GaAl3N4 (space group P3m1), at 20 GPa
functional: DFT (PBEsol)
remark: without LO-TO splitting
highest-frequency Γ mode without LO–TO splitting: 882 cm-1

LaAuSb2 (space group P4/nmm, #129)
functional: PET-MAD-S 1.6 (machine-learned potential)
remark: without LO-TO splitting
highest-frequency Γ mode without LO–TO splitting: 134 cm-1

Ba2LaSbO6 (space group Fm-3m, #225), on the lattice of Ba2YSbO6
functional: DFT (PBEsol)
remark: without LO-TO splitting
highest-frequency Γ mode without LO–TO splitting: 829 cm-1

Ag2ZnSnS3Se (space group Cm, #8)
functional: DFT (PBEsol)
remark: without LO-TO splitting
highest-frequency Γ mode without LO–TO splitting: 322 cm-1